baddeleyite-type hafnia, point defect P(O), oxygen site having 3 hafnium neighbours, mean distance 2.08 Å, excess of spin-up over spin-down worth 1 μB at charge +6 and 0 μB at charge +5, charge +5 relaxed to a metastable form; r2SCAN meta-GGA (remark: it has rearranged away from the named sites; one charge is never the lowest (negative U); an unsure charge correction; such energies were too low in their lab check); vertical emission energy for radiative electron capture at charge state +6 1.90 eV
diamond cubic Si in Fd-3m, C on Si's site next to a vacancy of Si, net spin 1 μB at charge +1 and 0 μB at charge 0; HSE06 hybrid DFT (remark: the spin is unsure; may be a broken-symmetry spin state; such energies were too low in their lab check); vertical emission energy for radiative electron capture at charge state +1 0.71 eV; vertical optical ionization energy, electron to the conduction band, initial charge state 0 1.08 eV; photon energy of vertical emission on hole capture at charge 0, if radiative 0.06 eV; vertical photoionisation energy for hole release from charge state +1 0.43 eV
α-quartz silica in P3₂21, no. 154, point defect Au(Si), M_tot = 1 μ_B at q = 0, M_tot = 0 μ_B at q = -1; DD-r²SCAN (remark: such values missed their lab check); vertical emission energy for radiative electron capture at charge state 0 5.92 eV; vertical optical ionization energy, electron to the conduction band, initial charge state -1 8.09 eV; photon energy of vertical emission on hole capture at charge -1, if radiative 2.49 eV; vertical photoionisation energy for hole release from charge state 0 4.66 eV
monoclinic zirconium dioxide in P2₁/c, no. 14, point defect In(Zr), M_tot = 2 μ_B at q = +1, M_tot = 1 μ_B at q = 0; HSE06 hybrid DFT (remark: the same atoms are lower as another defect; such energies were too low in their lab check); vertical emission energy for radiative electron capture at charge state +1 3.65 eV
β-silicon nitride, point defect Feᵢ, M_tot = 4 μ_B at q = +2, M_tot = 3 μ_B at q = +1; DD-r²SCAN (remark: such values missed their lab check); vertical emission energy for radiative electron capture at charge state +2 4.25 eV; vertical optical ionization energy, electron to the conduction band, initial charge state +1 5.49 eV; photon energy of vertical emission on hole capture at charge +1, if radiative 1.46 eV; vertical photoionisation energy for hole release from charge state +2 2.70 eV
wurtzite GaN in P63mc, As on N's site, net spin 1 μB at charge +1 and 0 μB at charge 0; HSE06 hybrid DFT (remark: such energies were too low in their lab check); vertical emission energy for radiative electron capture at charge state +1 2.32 eV; vertical optical ionization energy, electron to the conduction band, initial charge state 0 3.20 eV; vertical photoionisation energy for hole release from charge state +1 0.89 eV
germanium (Ge), point defect Pt(Ge), M_tot = 1 μ_B at q = +1, M_tot = 0 μ_B at q = 0; DD-r²SCAN (remark: the spin is unsure; such values missed their lab check); vertical emission energy for radiative electron capture at charge state +1 0.54 eV; vertical photoionisation energy for hole release from charge state +1 0.17 eV
α-Al2O3 in R-3c, interstitial Rh, net spin 1 μB at charge +2 and 2 μB at charge +1; HSE06 hybrid DFT (remark: such energies were too low in their lab check); vertical emission energy for radiative electron capture at charge state +2 2.48 eV; vertical optical ionization energy, electron to the conduction band, initial charge state +1 5.73 eV; photon energy of vertical emission on hole capture at charge +1, if radiative 2.38 eV; vertical photoionisation energy for hole release from charge state +2 5.63 eV
4H-silicon carbide, point defect Vac(Si), quasi-cubic (k) Si site, total magnetic moment 3 μB for q = -1 and 2 μB for q = -2, metastable configuration for q = -1; r2SCAN meta-GGA (remark: such energies were too low in their lab check); vertical emission energy for radiative electron capture at charge state -1 0.33 eV; vertical optical ionization energy, electron to the conduction band, initial charge state -2 0.89 eV; photon energy of vertical emission on hole capture at charge -2, if radiative 1.72 eV; vertical photoionisation energy for hole release from charge state -1 2.28 eV
β-gallium(III) oxide in C2/m, no. 12, Vac(O)–Vac(O), 3-fold Ga-coordinated O site (mean distance 1.91 Å) and 3-fold Ga-coordinated O site (mean distance 1.87 Å), total magnetic moment 1 μB for q = +1 and 0 μB for q = 0, metastable configuration for q = 0; HISS (remark: one charge is never the lowest (negative U); such values missed their lab check); vertical emission energy for radiative electron capture at charge state +1 0.08 eV; vertical optical ionization energy, electron to the conduction band, initial charge state 0 3.12 eV
InGaZnO4 in P2/m, vacancy of Ga next to a vacancy of O, with its cations ordered, on the O site with 2 Ga + 2 Zn neighbours at a mean 1.99 Å, net spin 1 μB at charge 0 and 0 μB at charge -1; HISS (remark: such values missed their lab check); vertical emission energy for radiative electron capture at charge state 0 0.94 eV; vertical optical ionization energy, electron to the conduction band, initial charge state -1 3.57 eV; photon energy of vertical emission on hole capture at charge -1, if radiative 0.47 eV; vertical photoionisation energy for hole release from charge state 0 3.10 eV